DFT results

| compound | space group | theory | remark | energy of mixing from TaRu and NbRu in the Cmmm structure [meV/atom] |
|---|---|---|---|---|
| ordered Ta₀.₂₅Nb₀.₇₅Ru | Imm2 | SCAN | doubtful: it includes the strain energy of another functional's geometry | 0.312 |
| ordered Ta₀.₅Nb₀.₅Ru | Imma | SCAN | doubtful: it includes the strain energy of another functional's geometry | 0.547 |